Relaxed structures from a DFT study of an adlayer of CH3O on Co/Si-terminated CoSi2(110)

They can include metastable forms and reference structures, such as a clean host or a free molecule. Learned potentials proposed many of the starting structures, and made any amorphous part.

A slab (C10Co30H30O10Si60), relaxed in rev-vdW-DF2 with the first 54 atoms held:
140
Lattice="11.3475 0 0 -3.7825 10.6985 0 0 0 25" pbc="T T F"
Co 0 0 6
Si 6.935 0.446 6
Si 9.456 1.337 6
Co 5.043 1.783 6
Si 0.63 2.229 6
Si 3.152 3.12 6
Co -1.261 3.566 6
Si 5.674 4.012 6
Si 8.195 4.904 6
Co 3.783 5.349 6
Si -0.63 5.795 6
Si 1.891 6.687 6
Co -2.522 7.132 6
Si 4.413 7.578 6
Si 6.935 8.47 6
Co 2.522 8.915 6
Si -1.891 9.361 6
Si 0.63 10.253 6
Si 1.261 0.446 7.891
Co 8.195 0.892 7.891
Si 3.783 1.337 7.891
Si 6.304 2.229 7.891
Co 1.891 2.675 7.891
Si 8.826 3.12 7.891
Si 0 4.012 7.891
Co 6.935 4.458 7.891
Si 2.522 4.904 7.891
Si 5.043 5.795 7.891
Co 0.63 6.241 7.891
Si 7.565 6.687 7.891
Si -1.261 7.578 7.891
Co 5.674 8.024 7.891
Si 1.261 8.47 7.891
Si 3.782 9.361 7.891
Co -0.63 9.807 7.891
Si 6.304 10.253 7.891
Co 0 0 9.783
Si 6.935 0.446 9.783
Si 9.456 1.337 9.783
Co 5.043 1.783 9.783
Si 0.63 2.229 9.783
Si 3.152 3.12 9.783
Co -1.261 3.566 9.783
Si 5.674 4.012 9.783
Si 8.195 4.904 9.783
Co 3.783 5.349 9.783
Si -0.63 5.795 9.783
Si 1.891 6.687 9.783
Co -2.522 7.132 9.783
Si 4.413 7.578 9.783
Si 6.935 8.47 9.783
Co 2.522 8.915 9.783
Si -1.891 9.361 9.783
Si 0.63 10.253 9.783
Co 6.928 4.426 11.648
Si 2.481 4.841 11.584
Si 7.538 6.638 11.595
Si -1.246 7.619 11.623
Co -0.606 9.821 11.639
Si 6.286 10.264 11.6
Si 1.253 0.42 11.678
Si 3.783 1.356 11.691
Si 6.239 2.236 11.688
Co 1.865 2.636 11.662
Si 8.825 3.127 11.687
Si -0.021 4.012 11.691
Si 5.07 5.816 11.663
Si 1.291 8.441 11.706
Si 3.78 9.356 11.711
Co 8.152 0.9 11.762
Co 0.63 6.235 11.768
Co 5.774 8.089 11.89
Si 9.512 1.373 13.431
Si 0.55 2.126 13.427
Si 8.197 5 13.435
Co 3.719 5.254 13.417
Si -0.795 5.861 13.449
Co 8.759 7.169 13.427
Si -1.948 9.32 13.423
Si 0.666 10.255 13.415
Si 6.823 0.483 13.501
Si 3.108 3.137 13.502
Si 5.604 3.99 13.456
Si 1.962 6.602 13.52
Si 4.331 7.42 13.486
Co 7.486 10.677 13.474
Co 4.984 1.772 13.63
Co 10.077 3.582 13.581
Co 2.544 8.9 13.607
Si 6.894 8.223 13.975
O -0.604 9.812 14.637
O 1.811 2.591 14.677
O 6.951 4.503 14.68
O 9.007 2.145 14.919
O -0.304 4.999 14.907
O 5.492 7.423 14.918
O 1.409 7.471 14.934
O 3.576 10.297 14.924
O 6.807 9.605 15.091
O 4.367 1.669 15.49
C 6.934 4.956 16.043
C -0.483 9.546 16.046
H 5.694 0.176 16.069
H 10.665 1.751 16.134
C 1.732 2.872 16.084
H 7.489 5.906 16.089
C 9.565 1.729 16.165
H 4.559 3.6 16.245
C -0.967 5.225 16.157
H 2.346 6.105 16.215
H -1.354 6.257 16.217
C 1.789 7.058 16.248
C 2.969 10.6 16.192
H 0.694 3.11 16.337
H 2.365 3.747 16.289
H 9.536 4.533 16.272
H 5.894 5.107 16.349
C 5.171 7.626 16.301
H -1.009 8.605 16.261
H 0.575 9.433 16.29
C 7.579 9.656 16.295
H -3.142 10.56 16.293
H 9.255 0.701 16.393
H 4.769 8.635 16.446
H 8.229 8.77 16.377
C 4.844 2.54 16.456
H 2.099 2.002 16.645
H 5.949 2.527 16.555
H 4.437 6.865 16.596
H -0.905 10.389 16.608
H 7.265 0.755 16.656
H 7.405 4.196 16.684
H 2.415 7.827 16.72
H 0.882 6.927 16.856
H 6.084 7.499 16.896
H 3.075 9.726 16.853
H 9.208 2.41 16.955
H -0.245 5.048 16.969
H 6.899 9.691 17.163
H 4.419 2.282 17.453

A slab (C10Co30H30O10Si60), relaxed in rev-vdW-DF2 with the first 54 atoms held:
140
Lattice="11.3475 0 0 -3.7825 10.6985 0 0 0 25" pbc="T T F"
Co 0 0 6
Si 6.935 0.446 6
Si 9.456 1.337 6
Co 5.043 1.783 6
Si 0.63 2.229 6
Si 3.152 3.12 6
Co -1.261 3.566 6
Si 5.674 4.012 6
Si 8.195 4.904 6
Co 3.783 5.349 6
Si -0.63 5.795 6
Si 1.891 6.687 6
Co -2.522 7.132 6
Si 4.413 7.578 6
Si 6.935 8.47 6
Co 2.522 8.915 6
Si -1.891 9.361 6
Si 0.63 10.253 6
Si 1.261 0.446 7.891
Co 8.195 0.892 7.891
Si 3.783 1.337 7.891
Si 6.304 2.229 7.891
Co 1.891 2.675 7.891
Si 8.826 3.12 7.891
Si 0 4.012 7.891
Co 6.935 4.458 7.891
Si 2.522 4.904 7.891
Si 5.043 5.795 7.891
Co 0.63 6.241 7.891
Si 7.565 6.687 7.891
Si -1.261 7.578 7.891
Co 5.674 8.024 7.891
Si 1.261 8.47 7.891
Si 3.782 9.361 7.891
Co -0.63 9.807 7.891
Si 6.304 10.253 7.891
Co 0 0 9.783
Si 6.935 0.446 9.783
Si 9.456 1.337 9.783
Co 5.043 1.783 9.783
Si 0.63 2.229 9.783
Si 3.152 3.12 9.783
Co -1.261 3.566 9.783
Si 5.674 4.012 9.783
Si 8.195 4.904 9.783
Co 3.783 5.349 9.783
Si -0.63 5.795 9.783
Si 1.891 6.687 9.783
Co -2.522 7.132 9.783
Si 4.413 7.578 9.783
Si 6.935 8.47 9.783
Co 2.522 8.915 9.783
Si -1.891 9.361 9.783
Si 0.63 10.253 9.783
Si 2.427 4.907 11.502
Si 3.807 1.299 11.627
Co 6.919 4.447 11.636
Si 5.052 5.798 11.631
Si 7.52 6.643 11.578
Si -1.289 7.62 11.636
Co -0.628 9.816 11.642
Si 6.296 10.233 11.627
Si 1.274 0.507 11.697
Si 6.268 2.231 11.665
Si 8.805 3.137 11.687
Si -0.01 3.974 11.738
Co 0.569 6.226 11.747
Si 1.259 8.427 11.684
Si 3.773 9.344 11.69
Co 8.155 0.891 11.762
Co 5.715 8.055 11.856
Co 2.105 2.739 12.073
Co 3.621 5.12 13.338
Si 9.523 1.372 13.408
Si 5.551 3.95 13.369
Si -0.854 5.847 13.413
Co 8.684 7.147 13.432
Si 4.295 7.272 13.45
Si -1.994 9.304 13.404
Si 0.657 10.189 13.446
Co 11.319 0.048 13.491
Si 6.769 0.433 13.453
Co 4.974 1.712 13.52
Si 8.121 4.974 13.479
Si 1.934 6.551 13.481
Si 0.551 2.185 13.573
Co 10.009 3.596 13.617
Co 2.533 8.808 13.558
Si 6.811 8.234 13.892
Si 2.987 3.249 14.227
O 6.763 4.368 14.676
O -0.656 9.694 14.679
O 3.616 10.225 14.818
O 8.991 2.105 14.911
O 5.422 7.416 14.861
O -0.443 5.095 14.963
O 1.491 7.394 14.954
O 6.733 9.606 15.007
O 1.559 2.768 15.19
O 4.119 2.368 15.272
H 6.98 2.736 15.941
H -2.057 6.077 15.876
H -0.924 8.064 15.921
C 6.786 3.813 16.003
C -0.597 9.108 15.99
H 10.67 1.638 16.058
C -1.166 5.473 16.137
H 4.829 5.855 16.065
C 5.462 6.753 16.128
C 9.578 1.724 16.152
H 2.39 5.957 16.174
C 2.058 7.008 16.207
C 3.183 10.349 16.163
H 2.884 1.003 16.263
H 6.504 6.471 16.332
H 8.041 8.64 16.323
C 7.335 9.488 16.296
H 2.164 9.949 16.289
C 3.824 1.554 16.401
H 0.434 9.149 16.354
H 6.973 0.702 16.492
H 4.642 0.84 16.537
H 9.19 0.751 16.474
C 1.283 3.157 16.545
H 5.81 3.991 16.476
H 2.923 7.641 16.451
H -3.466 10.415 16.528
H 0.33 3.683 16.583
H 7.583 4.311 16.572
H -1.496 4.57 16.675
H -1.253 9.67 16.67
H -0.508 6.059 16.798
H 3.869 9.768 16.801
H 9.331 2.487 16.908
H 2.082 3.832 16.891
H 5.094 7.429 16.916
H 1.297 7.132 16.995
H 6.552 9.33 17.058
H 1.253 2.266 17.192
H 3.753 2.189 17.302

A slab (C10Co30H30O10Si60), relaxed in rev-vdW-DF2 with the first 54 atoms held:
140
Lattice="11.3475 0 0 -3.7825 10.6985 0 0 0 25" pbc="T T F"
Co 0 0 6
Si 6.935 0.446 6
Si 9.456 1.337 6
Co 5.043 1.783 6
Si 0.63 2.229 6
Si 3.152 3.12 6
Co -1.261 3.566 6
Si 5.674 4.012 6
Si 8.195 4.904 6
Co 3.783 5.349 6
Si -0.63 5.795 6
Si 1.891 6.687 6
Co -2.522 7.132 6
Si 4.413 7.578 6
Si 6.935 8.47 6
Co 2.522 8.915 6
Si -1.891 9.361 6
Si 0.63 10.253 6
Si 1.261 0.446 7.891
Co 8.195 0.892 7.891
Si 3.783 1.337 7.891
Si 6.304 2.229 7.891
Co 1.891 2.675 7.891
Si 8.826 3.12 7.891
Si 0 4.012 7.891
Co 6.935 4.458 7.891
Si 2.522 4.904 7.891
Si 5.043 5.795 7.891
Co 0.63 6.241 7.891
Si 7.565 6.687 7.891
Si -1.261 7.578 7.891
Co 5.674 8.024 7.891
Si 1.261 8.47 7.891
Si 3.782 9.361 7.891
Co -0.63 9.807 7.891
Si 6.304 10.253 7.891
Co 0 0 9.783
Si 6.935 0.446 9.783
Si 9.456 1.337 9.783
Co 5.043 1.783 9.783
Si 0.63 2.229 9.783
Si 3.152 3.12 9.783
Co -1.261 3.566 9.783
Si 5.674 4.012 9.783
Si 8.195 4.904 9.783
Co 3.783 5.349 9.783
Si -0.63 5.795 9.783
Si 1.891 6.687 9.783
Co -2.522 7.132 9.783
Si 4.413 7.578 9.783
Si 6.935 8.47 9.783
Co 2.522 8.915 9.783
Si -1.891 9.361 9.783
Si 0.63 10.253 9.783
Si 2.495 4.868 11.622
Si 5.089 5.795 11.627
Si 7.548 6.676 11.635
Si -1.239 7.637 11.603
Si 1.237 0.408 11.72
Si 3.796 1.375 11.711
Si 6.266 2.244 11.678
Co 1.865 2.646 11.65
Si 8.845 3.108 11.684
Si -0.028 4.039 11.695
Co 6.957 4.43 11.66
Co 5.674 8.027 11.653
Si 1.296 8.462 11.716
Si 3.793 9.361 11.666
Co -0.618 9.847 11.671
Si 6.343 10.232 11.68
Co 8.192 0.882 11.783
Co 0.625 6.249 11.777
Si 0.575 2.21 13.417
Si 8.233 5.021 13.433
Co 3.811 5.315 13.424
Co -2.493 7.182 13.433
Si 7.005 8.461 13.435
Si 0.707 10.265 13.43
Si 6.841 0.538 13.515
Si 9.541 1.333 13.476
Si 3.152 3.186 13.459
Si 5.659 4.033 13.497
Si -0.722 5.859 13.518
Si 2.018 6.672 13.493
Si 4.409 7.484 13.465
Si -1.88 9.318 13.523
Co 5.022 1.813 13.637
Co 10.069 3.564 13.586
Co 2.623 8.939 13.561
Co 7.564 10.679 13.672
O 1.837 2.639 14.634
O 6.986 4.583 14.724
O 5.725 8.006 14.677
O -0.519 9.825 14.702
O 8.961 2.232 14.84
O -0.286 4.914 14.932
O 3.6 10.287 14.886
O 1.505 7.145 15.075
O 4.528 1.698 15.517
O 11.211 0.234 15.554
C 6.796 5.327 15.944
H 7.434 6.223 15.896
H 5.74 5.624 16.006
H 3.207 6.379 16.026
H 5.796 0.208 16.116
C 1.782 2.703 16.077
C 5.591 8.378 16.064
H 0.718 8.897 16.073
C -0.249 9.403 16.062
H 5.587 9.47 16.135
C 9.188 2.115 16.245
H 4.667 3.658 16.22
H 9.403 5.108 16.202
C -0.857 5.271 16.198
C 2.145 6.614 16.229
C 2.98 10.386 16.187
H 0.747 2.515 16.378
C 4.998 2.616 16.447
H 2.118 3.699 16.39
H -0.659 6.332 16.415
H 4.65 7.954 16.436
H -1.032 8.692 16.354
H -3.066 9.205 16.37
H 9.257 1.061 16.534
H 2.455 1.933 16.468
H 6.107 2.642 16.511
H 10.131 2.6 16.528
H 1.652 5.684 16.544
H 6.436 7.965 16.629
H 2.849 9.37 16.585
C -3.293 10.27 16.599
H -0.245 10.292 16.703
H 8.349 2.612 16.758
H 7.069 4.695 16.802
H 1.445 0.052 16.884
H 7.429 0.244 16.861
H -0.393 4.643 16.973
H 2.071 7.348 17.05
H 4.613 2.365 17.462
H 7.407 10.282 17.506

A slab (C10Co30H30O10Si60), relaxed in rev-vdW-DF2 with the first 54 atoms held:
140
Lattice="11.3475 0 0 -3.7825 10.6985 0 0 0 25" pbc="T T F"
Co 0 0 6
Si 6.935 0.446 6
Si 9.456 1.337 6
Co 5.043 1.783 6
Si 0.63 2.229 6
Si 3.152 3.12 6
Co -1.261 3.566 6
Si 5.674 4.012 6
Si 8.195 4.904 6
Co 3.783 5.349 6
Si -0.63 5.795 6
Si 1.891 6.687 6
Co -2.522 7.132 6
Si 4.413 7.578 6
Si 6.935 8.47 6
Co 2.522 8.915 6
Si -1.891 9.361 6
Si 0.63 10.253 6
Si 1.261 0.446 7.891
Co 8.195 0.892 7.891
Si 3.783 1.337 7.891
Si 6.304 2.229 7.891
Co 1.891 2.675 7.891
Si 8.826 3.12 7.891
Si 0 4.012 7.891
Co 6.935 4.458 7.891
Si 2.522 4.904 7.891
Si 5.043 5.795 7.891
Co 0.63 6.241 7.891
Si 7.565 6.687 7.891
Si -1.261 7.578 7.891
Co 5.674 8.024 7.891
Si 1.261 8.47 7.891
Si 3.782 9.361 7.891
Co -0.63 9.807 7.891
Si 6.304 10.253 7.891
Co 0 0 9.783
Si 6.935 0.446 9.783
Si 9.456 1.337 9.783
Co 5.043 1.783 9.783
Si 0.63 2.229 9.783
Si 3.152 3.12 9.783
Co -1.261 3.566 9.783
Si 5.674 4.012 9.783
Si 8.195 4.904 9.783
Co 3.783 5.349 9.783
Si -0.63 5.795 9.783
Si 1.891 6.687 9.783
Co -2.522 7.132 9.783
Si 4.413 7.578 9.783
Si 6.935 8.47 9.783
Co 2.522 8.915 9.783
Si -1.891 9.361 9.783
Si 0.63 10.253 9.783
Si 6.381 2.227 11.521
Si 1.314 0.491 11.575
Si 3.784 1.34 11.649
Co 1.918 2.684 11.648
Si 0.055 4.008 11.625
Si 5.034 5.83 11.629
Si -1.252 7.6 11.623
Co 5.658 8.036 11.627
Si 8.854 3.145 11.732
Si 2.562 4.896 11.665
Co 0.665 6.242 11.745
Si 7.546 6.654 11.687
Si 1.27 8.478 11.684
Si 3.773 9.411 11.681
Si 6.31 10.232 11.65
Co 8.238 0.91 11.775
Co -0.671 9.774 11.847
Co 6.779 4.414 11.993
Co 5.189 1.985 13.385
Si 3.252 3.179 13.435
Si -0.689 5.812 13.399
Si 2.043 6.685 13.446
Si 4.372 7.601 13.405
Si 7.016 8.5 13.405
Si 0.757 10.522 13.441
Co -3.632 10.643 13.408
Si 6.895 0.566 13.518
Si 9.685 1.315 13.463
Si 0.695 2.117 13.468
Co -1.083 3.563 13.513
Si 8.347 4.932 13.509
Co 3.824 5.402 13.516
Co -2.503 7.093 13.49
Co 2.513 8.986 13.549
Si -1.753 9.592 13.891
Si 5.981 3.876 14.109
O 5.65 8.079 14.629
O 1.972 2.632 14.716
O 1.431 7.573 14.833
O -0.142 5.055 14.88
O 3.557 10.263 14.894
O -0.364 10.396 14.864
O 7.513 4.134 15.028
O -1.684 8.224 15.007
O 9.2 1.586 15.103
O 5.116 5.051 15.095
H 10.978 0.818 15.904
H 3.964 1.3 16.038
C 1.716 3.171 16.02
H 1.775 4.265 15.979
H -1.831 5.573 15.989
C 5.814 7.79 16.022
C 3.375 0.373 16.124
C -0.752 5.411 16.118
H 6.53 6.965 16.139
C 9.915 0.984 16.17
C 1.926 7.412 16.153
H 2.996 7.663 16.208
C 3.091 10.557 16.209
H 2.325 0.603 16.348
H 0.704 2.869 16.32
C -2.219 8.375 16.32
H -2.994 9.161 16.343
H 2 10.453 16.276
H 9.478 0.004 16.419
C 7.773 3.827 16.403
C 4.655 4.708 16.401
H 4.845 7.491 16.44
H 7.154 0.885 16.486
H 8.782 3.414 16.489
H 4.457 3.626 16.476
H -0.318 6.346 16.496
H 1.791 6.375 16.503
H 6.176 8.693 16.532
H 3.728 5.26 16.606
H 8.681 7.424 16.641
H 2.448 2.774 16.737
H 7.045 3.068 16.726
H -0.584 4.601 16.847
H 1.367 8.091 16.818
H 3.563 9.849 16.91
H 0.008 10.423 16.912
H 7.669 4.734 17.022
H -1.41 8.643 17.021
H 9.852 1.636 17.062
H 5.411 4.987 17.153

A slab (C12Co30H36O12Si60), relaxed in rev-vdW-DF2 with the first 54 atoms held:
150
Lattice="11.3475 0 0 -3.7825 10.6985 0 0 0 25" pbc="T T F"
Co 0 0 6
Si 6.935 0.446 6
Si 9.456 1.337 6
Co 5.043 1.783 6
Si 0.63 2.229 6
Si 3.152 3.12 6
Co -1.261 3.566 6
Si 5.674 4.012 6
Si 8.195 4.904 6
Co 3.783 5.349 6
Si -0.63 5.795 6
Si 1.891 6.687 6
Co -2.522 7.132 6
Si 4.413 7.578 6
Si 6.935 8.47 6
Co 2.522 8.915 6
Si -1.891 9.361 6
Si 0.63 10.253 6
Si 1.261 0.446 7.891
Co 8.195 0.892 7.891
Si 3.783 1.337 7.891
Si 6.304 2.229 7.891
Co 1.891 2.675 7.891
Si 8.826 3.12 7.891
Si 0 4.012 7.891
Co 6.935 4.458 7.891
Si 2.522 4.904 7.891
Si 5.043 5.795 7.891
Co 0.63 6.241 7.891
Si 7.565 6.687 7.891
Si -1.261 7.578 7.891
Co 5.674 8.024 7.891
Si 1.261 8.47 7.891
Si 3.782 9.361 7.891
Co -0.63 9.807 7.891
Si 6.304 10.253 7.891
Co 0 0 9.783
Si 6.935 0.446 9.783
Si 9.456 1.337 9.783
Co 5.043 1.783 9.783
Si 0.63 2.229 9.783
Si 3.152 3.12 9.783
Co -1.261 3.566 9.783
Si 5.674 4.012 9.783
Si 8.195 4.904 9.783
Co 3.783 5.349 9.783
Si -0.63 5.795 9.783
Si 1.891 6.687 9.783
Co -2.522 7.132 9.783
Si 4.413 7.578 9.783
Si 6.935 8.47 9.783
Co 2.522 8.915 9.783
Si -1.891 9.361 9.783
Si 0.63 10.253 9.783
Si 0.085 4.007 11.531
Si 1.233 0.471 11.643
Co 1.922 2.663 11.625
Co 6.956 4.476 11.641
Co -0.629 9.834 11.632
Si 6.289 10.213 11.598
Si 3.831 1.35 11.689
Si 6.316 2.25 11.657
Si 8.866 3.159 11.699
Si 2.531 4.887 11.666
Si 5.021 5.753 11.709
Si 7.552 6.733 11.688
Si -1.299 7.627 11.674
Si 1.247 8.412 11.702
Si 3.751 9.397 11.697
Co 5.646 8.034 11.753
Co 8.264 0.929 11.896
Co 0.491 6.197 12.002
Si 0.569 2.173 13.367
Si 3.17 3.044 13.442
Co -1.058 3.79 13.38
Si 8.307 5.013 13.384
Si 4.323 7.424 13.428
Si -2.033 9.467 13.381
Si 0.669 10.289 13.392
Co 11.194 0.087 13.457
Si 6.882 0.442 13.544
Si 5.699 3.979 13.46
Co 8.755 7.285 13.54
Co 5.101 1.802 13.622
Co 3.72 5.207 13.639
Si 1.97 6.607 13.571
Co 2.516 8.864 13.583
Si 9.509 1.674 13.681
Si 6.842 8.38 13.721
Si -0.718 5.986 13.938
O 1.845 2.56 14.647
O 7.051 4.495 14.618
O -0.644 9.941 14.605
O 5.541 7.405 14.747
O 3.55 10.126 14.887
O -0.008 4.761 14.983
O 1.504 7.577 14.958
O 6.628 9.673 14.959
O 8.794 1.835 15.229
O -1.258 7.071 15.194
O 4.957 1.601 15.554
O 4.021 4.968 15.568
H 1.558 0.808 15.652
C 2.022 1.774 15.85
H 7.54 5.974 15.941
H 3.103 1.672 16.008
C 7.102 4.97 15.976
H 8.2 8.864 16.035
C -0.456 9.772 16.03
C -0.426 4.186 16.215
C 5.334 7.477 16.167
H 0.042 8.821 16.194
C 7.401 9.607 16.155
H 1.946 10.168 16.219
C 3.036 10.21 16.22
H 6.753 2.368 16.287
H -0.014 3.177 16.257
H 9.827 4.103 16.275
H 2.125 4.466 16.277
C 1.882 7.246 16.293
H 6.08 5.008 16.356
H 4.698 6.626 16.433
H 2.957 7.079 16.367
H 4.896 8.444 16.429
H -3.508 10.585 16.369
H 0.141 10.621 16.381
C 9.364 1.414 16.451
H 10.456 1.544 16.461
C 5.676 2.298 16.525
H -1.431 9.773 16.522
H 9.156 0.354 16.64
H 7.725 4.286 16.571
C 3.179 4.534 16.59
H 1.366 6.329 16.593
C -1.494 6.895 16.589
H 7.129 0.446 16.685
H 1.541 2.273 16.702
H 5.304 3.323 16.658
H 6.304 7.371 16.661
H -2.037 5.974 16.817
H 3.438 9.369 16.798
H 3.475 3.542 16.977
H -2.092 7.738 16.959
H 1.594 8.063 16.968
H 6.77 9.329 17.012
H -0.04 4.756 17.076
H -0.543 6.892 17.139
H 8.932 2.016 17.27
H 5.578 1.781 17.509
H 3.226 5.223 17.469

A slab (C12Co30H36O12Si60), relaxed in rev-vdW-DF2 with the first 54 atoms held:
150
Lattice="11.3475 0 0 -3.7825 10.6985 0 0 0 25" pbc="T T F"
Co 0 0 6
Si 6.935 0.446 6
Si 9.456 1.337 6
Co 5.043 1.783 6
Si 0.63 2.229 6
Si 3.152 3.12 6
Co -1.261 3.566 6
Si 5.674 4.012 6
Si 8.195 4.904 6
Co 3.783 5.349 6
Si -0.63 5.795 6
Si 1.891 6.687 6
Co -2.522 7.132 6
Si 4.413 7.578 6
Si 6.935 8.47 6
Co 2.522 8.915 6
Si -1.891 9.361 6
Si 0.63 10.253 6
Si 1.261 0.446 7.891
Co 8.195 0.892 7.891
Si 3.783 1.337 7.891
Si 6.304 2.229 7.891
Co 1.891 2.675 7.891
Si 8.826 3.12 7.891
Si 0 4.012 7.891
Co 6.935 4.458 7.891
Si 2.522 4.904 7.891
Si 5.043 5.795 7.891
Co 0.63 6.241 7.891
Si 7.565 6.687 7.891
Si -1.261 7.578 7.891
Co 5.674 8.024 7.891
Si 1.261 8.47 7.891
Si 3.782 9.361 7.891
Co -0.63 9.807 7.891
Si 6.304 10.253 7.891
Co 0 0 9.783
Si 6.935 0.446 9.783
Si 9.456 1.337 9.783
Co 5.043 1.783 9.783
Si 0.63 2.229 9.783
Si 3.152 3.12 9.783
Co -1.261 3.566 9.783
Si 5.674 4.012 9.783
Si 8.195 4.904 9.783
Co 3.783 5.349 9.783
Si -0.63 5.795 9.783
Si 1.891 6.687 9.783
Co -2.522 7.132 9.783
Si 4.413 7.578 9.783
Si 6.935 8.47 9.783
Co 2.522 8.915 9.783
Si -1.891 9.361 9.783
Si 0.63 10.253 9.783
Co 8.151 0.884 11.616
Si 8.796 3.088 11.587
Si 2.457 4.89 11.588
Co 0.586 6.234 11.616
Si 1.231 8.438 11.587
Si 6.24 10.239 11.588
Si 1.241 0.464 11.679
Si 3.821 1.331 11.694
Si 6.267 2.235 11.713
Si -0.047 3.976 11.683
Si 5.024 5.813 11.679
Si 7.604 6.68 11.695
Si -1.299 7.584 11.712
Si 3.735 9.325 11.683
Co 1.887 2.678 11.827
Co 6.997 4.454 11.768
Co 5.669 8.027 11.828
Co -0.569 9.803 11.768
Si 6.82 0.387 13.351
Si 9.414 1.343 13.425
Si 5.519 4.051 13.386
Co 3.623 5.34 13.424
Si -0.745 5.737 13.351
Si 1.849 6.692 13.424
Si -2.047 9.401 13.386
Co 7.405 10.689 13.424
Si 0.417 2.209 13.518
Co 9.904 3.538 13.464
Si 4.2 7.557 13.518
Co 2.339 8.887 13.463
Si 3.214 3.032 13.561
Si 6.997 8.382 13.56
Co 5.053 1.81 13.705
Co -2.512 7.16 13.705
Si 8.051 5.078 13.813
Si 0.485 10.427 13.813
O 8.079 0.771 14.603
O 0.515 6.121 14.603
O 6.485 4.777 14.72
O -1.081 10.127 14.72
O 2.803 4.118 14.863
O 6.587 9.466 14.863
O 0.937 2.301 15.148
O 8.926 4.17 15.102
O 4.719 7.654 15.148
O 1.36 9.517 15.1
O 5.583 2.144 15.591
O -1.984 7.495 15.592
H 7.404 2.892 15.832
H 0.868 4.457 15.765
H -0.163 8.24 15.828
H 4.661 9.812 15.77
C 8.072 0.126 15.9
H 1.244 0.159 15.948
C 0.509 5.474 15.899
H 5.026 5.512 15.942
C 6.074 5.244 16.02
C -1.489 10.592 16.022
H 10.685 1.397 16.126
C 8.364 3.341 16.134
H 3.119 6.75 16.125
C 0.797 8.687 16.131
C 3.191 3.88 16.222
C 6.973 9.226 16.222
H 7.044 0.132 16.261
H 2.886 0.782 16.262
C 0.125 2.151 16.292
H 4.223 3.523 16.255
H -0.516 5.492 16.268
H 6.667 6.134 16.26
C 3.908 7.503 16.292
H 8.007 8.876 16.258
H 9.081 2.555 16.362
H 1.514 7.9 16.357
H 8.711 0.689 16.589
H -0.351 3.101 16.571
H 2.519 3.12 16.643
H 1.16 6.028 16.584
H 3.432 8.453 16.573
H 6.304 8.46 16.639
H 5.233 0.424 16.746
H 9.018 5.774 16.746
C 5.309 1.524 16.805
H 6.212 4.449 16.759
H 3.076 4.809 16.796
C -2.255 6.874 16.806
H -1.349 9.795 16.76
H 6.849 10.153 16.799
H 8.236 3.953 17.043
H 0.671 9.298 17.041
H 0.751 1.819 17.139
H 4.533 7.169 17.138
H 4.365 1.873 17.286
H 8.148 7.221 17.288
H 6.118 1.759 17.536
H -1.446 7.109 17.536
